## the reaction Ru(MeCp)2(g) + 12 HCOOH(g) → Ru(s) + 24 CO(g) + 19 H2(g)
CCSD(T) with measured sublimation enthalpies results
heat of reaction at 298 K (ΔH): 17.44 eV

## reaction MoCl5(g) + 5/2 H2(g) → Mo(s) + 5 HCl(g)
ωB97M-V with measured sublimation enthalpies results
remark: this method missed its lab check
heat of reaction at 298 K (ΔH): -1.13 eV